DFT results

HfTi$_2$InC (P4/mmm, #123) / SOGGA / density of states within about 0.2 eV of the Fermi energy 0.703 states/eV per atom / Hill-averaged shear modulus G$_H$ 97.57 GPa / E$_{Hill}$ 243.3 GPa / elastic tensor component C$_{11}$ 307.2 GPa / elastic tensor component C$_{12}$ 90.76 GPa / elastic tensor component C$_{13}$ 75.44 GPa
Ti$_2$N (P$\bar{3}$m1, #164) / LDA / density of states within about 0.2 eV of the Fermi energy 1.101 states/eV per atom / mean carrier speed at the Fermi energy 2.044 10⁵ m/s
NbMo$_3$Ru$_4$ (P$\bar{6}$m2, #187) / WC / density of states within about 0.2 eV of the Fermi energy 0.973 states/eV per atom
Sr2Au (Pnnm), -1.2% biaxial strain in the (010) plane / HSE06 / density of states within about 0.2 eV of the Fermi energy 0.550 states/eV per atom / elastic strain energy 1.320 meV atom⁻¹ / ⟨σ$_∥$⟩ (tension positive) -0.354 GPa
Nb$_2$W$_2$TiC$_5$ (P3m1, #156) / PBEsol / density of states within about 0.2 eV of the Fermi energy 0.539 states/eV per atom
BeHgPb$_2$As$_4$ (I$\bar{4}$2m, #121), on the lattice of BeHgSn2As4 / HSEsol / density of states within about 0.2 eV of the Fermi energy 0.041 states/eV per atom
TiBC (P6$_3$/mmc, #194) / r²SCAN+D3(BJ)-ATM / density of states within about 0.2 eV of the Fermi energy 0.477 states/eV per atom / direction-averaged Drude plasma frequency 6.682 eV / Drude plasma frequency for light polarized in the basal plane 6.592 eV / c-axis Drude plasma frequency 6.857 eV / direction-averaged resistivity scaling figure of merit (ρ$_{0λ}$) 6.381 10⁻¹⁶ Ω m² / in-plane ρλ product 6.710 10⁻¹⁶ Ω m²
TiNbC$_2$ (R$\bar{3}$m, #166) / PBEsol / density of states within about 0.2 eV of the Fermi energy 0.311 states/eV per atom / mean carrier speed at the Fermi energy 6.214 10⁵ m/s / direction-averaged Drude plasma frequency 5.800 eV / Drude plasma frequency for light polarized in the basal plane 5.747 eV / c-axis Drude plasma frequency 5.903 eV / direction-averaged resistivity scaling figure of merit (ρ$_{0λ}$) 9.841 10⁻¹⁶ Ω m²
Zr$_3$Ag$_2$PdAl$_3$ (P$\bar{6}$2m, #189) / LDA / density of states within about 0.2 eV of the Fermi energy 0.525 states/eV per atom
Nb8Ag (I4/mmm), -0.5% biaxial strain in the (001) plane / HSE06 / density of states within about 0.2 eV of the Fermi energy 0.761 states/eV per atom / elastic strain energy 0.658 meV atom⁻¹ / ⟨σ$_∥$⟩ (tension positive) -1.221 GPa
NbPd$_2$ (Immm, #71), at 6 GPa / TM / density of states within about 0.2 eV of the Fermi energy 0.597 states/eV per atom / mean carrier speed at the Fermi energy 5.682 10⁵ m/s
Ca$_2$MgPd$_2$ (Immm, #71), +2.4% biaxial strain in the (001) plane / HSEsol / density of states within about 0.2 eV of the Fermi energy 0.355 states/eV per atom / elastic strain energy 8.773 meV atom⁻¹ / ⟨σ$_∥$⟩ (tension positive) 2.670 GPa
CaCd$_4$Zn$_2$ (I4/mmm, #139) / HSE06 / density of states within about 0.2 eV of the Fermi energy 0.240 states/eV per atom
Sc$_3$AgGa$_2$ (P4/mmm, #123) / r²SCAN+D3(BJ) / density of states within about 0.2 eV of the Fermi energy 0.676 states/eV per atom
Pd2CuAl3 (P4/mmm) / r²SCAN+rVV10 / density of states within about 0.2 eV of the Fermi energy 0.254 states/eV per atom
ScCu4Cd (F-43m) / r2SCAN / density of states within about 0.2 eV of the Fermi energy 0.476 states/eV per atom
CaLuSeS (R3m) / PBEsol / density of states within about 0.2 eV of the Fermi energy 0.321 states/eV per atom / mean carrier speed at the Fermi energy 6.704 10⁵ m/s / Hill-averaged shear modulus G$_H$ 49.20 GPa / E$_{Hill}$ 121.5 GPa / elastic tensor component C$_{11}$ 139.2 GPa / elastic tensor component C$_{12}$ 35.87 GPa
TiNbAl$_2$ (P4/mmm, #123) / MS1 / density of states within about 0.2 eV of the Fermi energy 0.578 states/eV per atom / mean carrier speed at the Fermi energy 4.837 10⁵ m/s
Hf$_2$TaSe$_2$Te$_4$ (P3m1, #156) / LDA / density of states within about 0.2 eV of the Fermi energy 0.402 states/eV per atom
W3Ag (Pm-3m) / MS0 / density of states within about 0.2 eV of the Fermi energy 0.536 states/eV per atom / mean carrier speed at the Fermi energy 6.530 10⁵ m/s
Hf$_2$ZrN (Immm, #71), on the lattice of Hf2TiN / r²SCAN+SOC / density of states within about 0.2 eV of the Fermi energy 0.560 states/eV per atom / mean carrier speed at the Fermi energy 3.859 10⁵ m/s
CaCu$_2$Sn$_2$ (C2/m, #12), -1.5% uniaxial strain along [001], other dimensions held / r²SCAN+D3(BJ) / density of states within about 0.2 eV of the Fermi energy 0.351 states/eV per atom / elastic strain energy 2.093 meV atom⁻¹ / axial stress under uniaxial loading (tensile positive) -2.176 GPa
CaNb2Ru3 (P4/mmm) / r2SCAN / density of states within about 0.2 eV of the Fermi energy 0.412 states/eV per atom / direction-averaged Drude plasma frequency 2.355 eV / Drude plasma frequency for light polarized in the basal plane 2.269 eV / c-axis Drude plasma frequency 2.519 eV / direction-averaged resistivity scaling figure of merit (ρ$_{0λ}$) 34.38 10⁻¹⁶ Ω m² / in-plane ρλ product 36.56 10⁻¹⁶ Ω m²
CaRhCoP$_2$ (I$\bar{4}$m2, #119), +3% shear strain between [110] and [001] / LDA / density of states within about 0.2 eV of the Fermi energy 0.749 states/eV per atom / spin polarization near E$_F$ 3.27 % / maximum local spin moment 0.471 μ_B